Computed values

vdW-DF-cx gives a (010)-oriented slab of Hf3In2PdPt2Zn (~13 Å thick ({10-10} of the parent hexagonal lattice), outermost In replaced by Tl) a work function of 4.0 eV.
r²SCAN+rVV10 predicts that Ca3VN3 in Cmcm has a computed widest gap near the Fermi level of 1.040 eV and a computed gap between filled and empty levels of 1.040 eV.
GGA-PBEsol gives In2V2O7 (indium vanadium oxide) in No. 12 a bulk modulus of 141 GPa.
r²SCAN predicts that a (11-20)-oriented surface of Co-Cu-Al compound Co3CuAl2 in No. 156 (t_film = 7.8 Å) (remark: doubtful) has a surface energy of 1.8 J/m².
LAK predicts that a neutral W vacancy in C2SiW in No. 160 (28 atoms per supercell, pure elements as reference) (remark: doubtful: it includes the strain energy of another functional's geometry) has a defect formation energy of 1.8 eV.
SevenNet-l3i5+D3(BJ) (machine-learned potential) gives Ti4Co3IrAs4 (titanium cobalt iridium arsenide) in No. 215 a bulk modulus of 145 GPa.
r²SCAN gives In substituting for Cd (site 2 of 5) in Cd5Zn3S8 in P3m1 (1 in 15) a lattice constant a of 4.011 Å, a lattice constant c of 26.76 Å, a mean distance from the doped site to its 4 nearest neighbours of 2.528 Å and a change in volume per atom of 0.674 %.
HSE gives a (001)-oriented orthorhombic InO3Y surface (t_film = 5.5 Å) an ionization potential of 6.8 eV.
r²SCAN+rVV10 predicts that S incorporated on the O sublattice (5-fold site) in NiO6PoSr2 in No. 12 (substitution level 1/18) has a substitution energy of 2.8 eV.
r²SCAN+SOC predicts that a (101)-oriented surface of Pt-Sn compound Pt4Sn in No. 87 (t_film = 10.2 Å) has a density of states within about 0.2 eV of the Fermi level of 0.793 states/eV per atom.
HSE gives a (11-20)-oriented surface of ZnInF6 (zinc indium fluoride) in No. 148 (t_film = 7.9 Å) a work function of 10.9 eV.
DFT-LDA gives BBi2Sc4 in No. 139 (remark: doubtful: it includes the strain energy of another functional's geometry) an energy of formation of -0.7 eV per atom.